At the PET-OMat-S (machine-learned potential) level, Ga2Al5Bi7 (space group R3m, rhombohedral) shows a GH of 21.03 GPa, an isotropic Young's modulus in the Voigt–Reuss–Hill (VRH) scheme of 53.14 GPa, a C11 of 69.94 GPa, a C12 of 23.69 GPa, a C13 of 18.88 GPa and a C33 of 74.48 GPa.
According to EAM (force field), Pt5Ag3 (space group R-3m, rhombohedral) has a GH of 62.89 GPa, an isotropic Young's modulus in the Voigt–Reuss–Hill (VRH) scheme of 173.1 GPa, a C11 of 347.7 GPa, a C12 of 200.7 GPa, a C13 of 176.3 GPa and a C33 of 304.3 GPa.
At the MACE-MPA-0 (machine-learned potential) level, Ru3Ni2Cu (space group P3m1) shows a GH of 104.2 GPa, an isotropic Young's modulus in the Voigt–Reuss–Hill (VRH) scheme of 270.4 GPa, a C11 of 388.4 GPa, a C12 of 166.3 GPa, a C13 of 133.6 GPa and a C33 of 366.2 GPa.
At the r²SCAN level, B1 InN shows a GH of 110.0 GPa, an isotropic Young's modulus in the Voigt–Reuss–Hill (VRH) scheme of 275.7 GPa, a C11 of 294.2 GPa, a C12 of 132.4 GPa and a C44 of 135.1 GPa.
According to PBEsol, elpasolite Cs2NaScCl6 (constrained to the Cs2NaTbCl6 lattice) has a GH of 8.92 GPa, an isotropic Young's modulus in the Voigt–Reuss–Hill (VRH) scheme of 22.09 GPa, a C11 of 27.38 GPa, a C12 of 7.37 GPa and a C44 of 8.26 GPa.
At the MACE-MPA-0 (machine-learned potential) level, MnFeCo16 (space group C2/m, monoclinic) shows a GH of 87.88 GPa, an isotropic Young's modulus in the Voigt–Reuss–Hill (VRH) scheme of 224.7 GPa, a νH of 0.278, an aggregate compressional wave velocity VP of 5.710 km/s, an aggregate shear-wave velocity VS of 3.164 km/s and a θD from the mean sound velocity of 470.8 K.
According to PET-OMat-S (machine-learned potential), BeMnO2 (space group I-42d, tetragonal) (remark: not the ground state) has a GH of 49.98 GPa, an isotropic Young's modulus in the Voigt–Reuss–Hill (VRH) scheme of 134.8 GPa, a C11 of 229.4 GPa, a C12 of 122.3 GPa, a C13 of 133.4 GPa and a C33 of 145.0 GPa.
According to PET-MAD-S 1.6 (machine-learned potential), BaInSiF (space group P4/nmm) has a GH of 22.22 GPa, an isotropic Young's modulus in the Voigt–Reuss–Hill (VRH) scheme of 56.95 GPa, a C11 of 85.15 GPa, a C12 of 29.09 GPa, a C13 of 31.09 GPa and a C33 of 50.20 GPa.